Computed values

1. InEt3 adsorbed on bare Cu(111), coverage 0.67 per nm², reacted: split into InC4H10 (on Cu) and C2H5 (on Cu), 1 In-C bond opened: vdW-DF2 (remark: the same calculation in r2SCAN+rVV10 missed its lab check; other products may be lower) adsorption energy of the reacted state relative to the gas-phase molecule (negative if exothermic) -0.98 eV
2. fifth transition state in the aqueous cleavage of the Si-O bond of SiF3-OSiH3 (a cluster model of SiO2) by water (helped by F⁻), 3 further explicit waters, etchant at 1 mol/L, associative path; at this point: 3 H transfers: ωB97M-V/SMD//B3LYP-D4 Si–O(leaving group) Wiberg bond index 0.44, partial charge on the central Si from IAO population analysis 2.01 e, net atomic charge of the leaving O from IAO population analysis -0.91 e
3. cleavage of the TaF–NH2 bond in gas-phase TaF(NH2): r²SCAN-D4//ωB97X-D3(BJ) (remark: not checked against measurements; a ground state's spin is unsure) energy required to break the bond at T = 0 K 4.74 eV
4. gaseous MgBr(OH), name: bromo(hydroxo)magnesium: ωB97M-V//ωB97X-D3(BJ) energy of the relaxed cation relative to the cation at the neutral geometry -0.38 eV, ΔE for anion relaxation from the neutral equilibrium structure -0.44 eV
5. fluorite CoSi2 Σ11 (113)[1-10] symmetric tilt boundary with Ti replacing Si, with 1.07 solute atoms per square nanometre: r²SCAN minimum Ti–Co separation 2.35 Å, minimum Ti–Si separation 2.61 Å, grain boundary expansion relative to the clean boundary, measured along the boundary normal 0.03 Å
6. Ga-substituted Si3Ge (P-4m2, 12.5% of the Ge sublattice, dopant concentration 1.5×10²¹ cm⁻³), non-SOC calculation, ordered alloy host at its undoped r2SCAN lattice constants, periodic neutral impurity array: LAK on r²SCAN geometries (remark: the same calculation in HSE06 missed its lab check) calculated dopant-induced band-gap change ΔE_g between host-derived band edges -0.071 eV
7. hexagonal La2O3 (P-3m1), interstitial H next to interstitial H, charge -1, spin 1/2, about C2 symmetry, nucleus: O with 4 La at 2.30 to 2.43 Å and 2 H at 2.46 to 2.55 Å, 2.46 Å from the atom with the most spin, mean of 2 alike: HSE06 (remark: this charge is never the stable one) a_iso(¹⁷O) -12.3 MHz, axial component of the ¹⁷O hyperfine tensor, (A∥ − A_iso)/2 -9.15 MHz, C_Q(¹⁷O) 1.38 MHz, quadrupolar asymmetry parameter η_Q 0.38, spin density integrated over the atom's Voronoi cell 0.051 electrons, s-orbital spin population in the atom's PAW sphere 0.002 electrons
8. La-doped m-Hf0.5Zr0.5O2 (P21/c), 12.5 cat% La, with 3.12% compensating O vacancies, zero stress, one Hf14Zr14La4O62 special quasirandom structure (SQS): HSE06 on r²SCAN+rVV10 geometries (remark: not checked against measurements) highest occupied electronic level measured from that of the polar Pca2_1 structure, with energies lined up at the anions 0.00 eV, ΔE_C relative to the polar Pca21 phase (aligned at the anions) -0.20 eV
9. the gas-phase dissociative ionization e⁻ + ZrCl(NH2)2 → ZrCl(NH2) + NH2⁺ + 2 e⁻: B2GP-PLYP-D3(BJ)//ωB97X-D3(BJ) (remark: not checked against measurements; a ground state's spin is unsure) thermodynamic threshold (T = 0 K) 15.67 eV
10. gaseous SiH3(iPr), name: isopropylsilane: ωB97M-V//ωB97X-D3(BJ) (remark: not checked against measurements) vertical ionization energy 10.32 eV, adiabatic ionisation energy 9.27 eV
11. L10 CdPt, (110) single crystal, in-plane transport perpendicular to [001], fully diffuse surface scattering (p = 0): r²SCAN + a Boltzmann size-effect model (remark: not checked against measurements; its bulk resistivity comes from a calculation that missed its lab check) 295 K resistivity of a 5 nm-thick film 11.5 μΩ-cm, 295 K resistivity of a 10 nm-thick film 8.27 μΩ-cm, 295 K resistivity of a 20 nm-thick film 6.39 μΩ-cm
12. Zn/Hf co-doped zinc-blende AlN (25% Zn and 25% Hf, as fractions of cation sites), zero stress, one Al24Zn12Hf12N48 special quasirandom structure (SQS): r²SCAN+rVV10 effective coordination number (ECN) of Al 3.9, average bond length of Al 1.902 Å, effective coordination number (ECN) of Hf 4.0, average bond length of Hf 2.040 Å, effective coordination number (ECN) of Zn 3.9, average bond length of Zn 2.043 Å
13. α-quartz SiO2 (P3221), Al migration by the interstitial mechanism, path: the lowest for long-range travel along one line, charge +3: GGA-PBEsol (remark: a rival form or path lies close; not checked against measurements) lowest eigenvalue of the saddle-point elastic dipole tensor relative to the orientation-averaged ground state (positive for lattice expansion) -5.1 eV, ΔP_2 (ΔP_1 ≤ ΔP_2 ≤ ΔP_3), principal values of the saddle-point elastic dipole minus the orientation-averaged ground-state dipole, positive = expansive -0.3 eV, largest eigenvalue of ΔP_ij = P_ij(saddle) − ⟨P_ij(ground state)⟩ averaged over orientations (positive for lattice expansion) 2.1 eV
14. amorphous In-Ga oxide (In:Ga = 2:1), O atom (bonded to 2 In and 2 Ga; 2.75 Å from the defect) at interstitial H (charge +1; as a hydroxyl; nearest metals Ga at 2.4 Å, In at 2.4 Å, Ga at 2.6 Å, Ga at 2.6 Å and In at 2.8 Å): LAK on r²SCAN geometries (remark: such values missed their lab check; a learned potential made the glass; includes a lasting rearrangement of the glass) ¹⁷O quadrupolar coupling constant C_Q -2.00 MHz
15. isolated system of one neutral molybdenum atom and one neutral tungsten atom, lowest potential curve found, separated-atom asymptote set to zero: scalar-relativistic Hartree-Fock (remark: not checked against measurements) pair potential V(r) at r = 0.8 Å 624.0 eV, pair potential V(r) at r = 0.9 Å 370.0 eV, pair potential V(r) at r = 1 Å 221.4 eV
16. silylation channel of the gas-phase TiCl4 + Si2H6 reaction leading to Ti(SiH3)Cl3 + SiH3Cl: ωB97X-D3(BJ) ΔS_rxn at 298 K and 1 bar 18.5 J/(mol K), zero-point energy correction to the reaction enthalpy 0.8 kJ/mol
17. aniline adsorbed on hydroxylated wurtzite ZnO(0001), with 5.6 bridging OH per nm², 0.92 intact molecules per nm²: r²SCAN+rVV10 (remark: not checked against measurements; the slab has an unscreened polarization field; a bond of the surface opens) adsorbate binding energy E_b (more negative = stronger binding) -1.69 eV
18. free-standing wurtzite (P6_3mc) GaN(0001) slab with 4 cation layers, bare, faces named by its polarization as cut: one-shot HSE06 on r²SCAN+rVV10 orbitals and geometries (remark: not checked against measurements; the film left that phase as it relaxed, and what it became depends on the search; the k-mesh can miss a band edge) surface ionization energy at the positive end of the polarization 6.09 eV, ionization energy (IE) at the face with negative polarization charge 6.08 eV, electron affinity E_vac − E_C on the side with positive bound polarization charge 2.47 eV, electron affinity E_vac − E_C on the side with negative bound polarization charge 2.45 eV, calculated electronic band gap (counting any surface states) 3.6 eV
19. perovskite SrTiO3 with 1 Mg for Sr in 4 formula units, stress-free, space group Pm, pseudocubic axes a ≤ b ≤ c: GGA-PBEsol (remark: the same calculation in r2SCAN+rVV10 missed its lab check; the cell is polar, so this may be a frozen ferroelectric's response; omits the quantum motion that keeps real SrTiO3 non-polar) soft-mode frequency along the a axis 97 cm⁻¹, polar soft-mode frequency ω_SM along b 95 cm⁻¹, frequency of the c-polarised soft phonon 158 cm⁻¹, soft-mode fraction of the ionic dielectric constant along a 0.17, b-axis soft-mode contribution normalized to the b-axis ionic dielectric constant 0.42, soft-mode dielectric strength normalised to the sum over all polar phonons (E ∥ c) 0.13
20. bare (0001) face of ruthenium, reaction [C6H15O3Si]* + Ru(EtCp)(dmpd) → dmpd* + [C6H15O3Si]Ru(EtCp)* (Ru(EtCp)(dmpd) = (2,4-dimethylpentadienyl)(ethylcyclopentadienyl)ruthenium) at a full inhibitor layer of trimethoxy(propyl)silane (bound by Si(nPr)(OMe)3 → SiC6H15O3* + ½ H2; 1.9 per nm²), in-plane cell area 1.57 nm², pressure of the gas 10 Pa: transition-state theory on optB88-vdW//r²SCAN+rVV10 (remark: not checked against measurements; from a constrained structure, not a true saddle; with estimated vibrations) decadic logarithm of the rate coefficient in s⁻¹ for reaction out of the adsorbed state at 250 °C -24.4
21. gas-phase addition TS for MoO2Cl2 + Si2H6 → MoO(SiH3O)(SiH3)Cl2, reaction path with 2S+1 = 1: ωB97X-D3(BJ) r_Si–Si (bond being broken) 2.63 Å, Mayer bond-order index for the dissociating Si-Si bond 0.49, length of the forming Mo–Si bond 2.73 Å, Mayer bond order between the bond-forming Mo and Si atoms 0.55, length of the forming Si–O bond 2.05 Å, Mayer bond order between the bond-forming Si and O atoms 0.46
22. polar orthorhombic (Pca21) Hf0.5Zr0.5O2 with Ti on 18.8% of the cation sites, stress-free, one quasi-random Hf13Zr13Ti6O64 cell, single domain, axis 1 the long one and 3 along the polarization as counted from fluorite: GGA-PBEsol (remark: not checked against measurements) stiffness coefficient C11 246 GPa, stiffness coefficient C22 351 GPa, stiffness coefficient C33 341 GPa, stiffness coefficient C23 100 GPa, stiffness coefficient C13 49 GPa, stiffness coefficient C12 82 GPa
23. a-InGaO (In:Ga = 1:1), O atom (bonded to 1 In and 2 Ga; 2.69 Å from the defect) at an O vacancy holding one H (charge -1; as H on metal; the missing O was bonded to 3 In and 1 Ga; nearest metals Ga at 1.7 Å, In at 1.8 Å, In at 2.5 Å, Ga at 3.6 Å and Ga at 3.7 Å): r²SCAN (remark: such values missed their lab check; a learned potential made the glass; metals trap two of the electrons, and in HSE06 such forms are almost never as stable as charge +1) ¹⁷O quadrupolar coupling constant C_Q 4.03 MHz, η_Q 0.27
24. GaInO4Zn (P2/m), P dopant on an O site, Ga and Zn ordered in rows, charge +2, spin 1/2, on the O site with 2 Ga and 2 Zn at a mean 2.03 Å, about C1 symmetry, nucleus: P with 1 O at 1.61 Å, 1 Zn at 2.30 Å and 2 Ga at 2.32 Å, part of the defect and with the most spin: HSE06 (remark: this charge is never the stable one; the isotropic part lacks core polarization) isotropic hfcc a(³¹P) 110 MHz, dipolar ³¹P hyperfine coupling T (A∥ = A_iso + 2T) 209 MHz